Calculated properties

[EAM (force field)] CoPt2 (I4/mmm), (100) surface, 5.4 Å film: surface energy σ = 2.52 J m-2
[HSE12s] IrSiTe (001) surface (P2_1/c), 11.6 Å film (remark: doubtful: it includes the strain energy of another functional's geometry): surface energy σ = 1.24 J m-2
[r2SCAN+SOC] V2Ru3Ge2 (11-20) surface (R3m), 6.2 Å film (remark: doubtful: it includes the strain energy of another functional's geometry): surface energy σ = 2.25 J m-2
[r2SCAN+SOC] SrPtZn (P-62m), (10-10) surface, 18.8 Å film: surface energy σ = 0.87 J m-2
[r²SCAN] ZrIr6Al5 (010) surface (Cmmm), 12.5 Å film: surface energy σ = 2.36 J m-2
[HSE12] Sc2W2C3 (001) surface (C2/m), 15.5 Å film (remark: doubtful: it includes the strain energy of another functional's geometry): surface energy σ = 2.47 J m-2
[GGA-PBEsol] delta-lithium metaaluminate (110) surface, 6.9 Å film: surface energy σ = 2.12 J m-2
[r²SCAN] CoGa2Al6 (100) surface (Immm), 8.2 Å film: surface energy σ = 1.28 J m-2
[r2SCAN+SOC] Gd2CoAl4Ge2 (100) surface (I4/mmm), 4.1 Å film (remark: doubtful: it includes the strain energy of another functional's geometry): surface energy σ = 1.45 J m-2
[r²SCAN] Ba4Zn2In (10-11) surface (R-3m), 14.6 Å film: surface energy σ = 0.45 J m-2
[GGA-PBEsol] orthorhombic perovskite barium hafnium sulfide (001) surface, 10.4 Å film (remark: doubtful: the cells may differ in a second way, such as a distortion that only some of them made, so their differences needn't come from the stated change): surface energy σ = 0.66 J m-2
[GGA-PBEsol] Sc3Se2S (Immm), (001) surface, 11.4 Å film: surface energy σ = 0.78 J m-2
[MACE-MPA-0 (machine-learned potential)] cesium strontium bromide (11-20) surface (R3c), 8.4 Å film (remark: doubtful): surface energy σ = 0.18 J m-2
[GGA-PBEsol] BaAg2SiSe2Te2 (Fmm2), (110) surface, 14.5 Å film: surface energy σ = 0.21 J m-2
[GGA-PBEsol] V3Mn2Co (P4/mmm), (110) surface, 4.0 Å film: surface energy σ = 2.89 J m-2
[HSE] Ta4FeZn (101) surface (P4/mcc), 5.8 Å film (remark: doubtful: it includes the strain energy of another functional's geometry): surface energy σ = 2.72 J m-2